DFT results

| Crystal | System | Functional | Remark | IR intensity per cell summed over both in-plane directions [km/mol] |
|---|---|---|---|---|
| (0001) face of beta-Si3N4 carrying 6.0 NH2 sites and 6.0 NH sites per nm² | band of the scissor of NH2 bonded to Hf and Si (mixed with the scissor of NH2 bonded to Hf; 3 modes per cell) at the reacting site after the step N-HfCl2(NH2)* + NH3 → N-HfCl(NH2)2* + HCl (earlier: HfCl4 binds at N-H and loses Cl as HCl, then NH3 replaces the grafted group's Cl with NH2, releasing HCl), 1.5 nm² cell | PBEsol | not checked against measurements; the product may have lower forms; rough, from few k-points | 24 |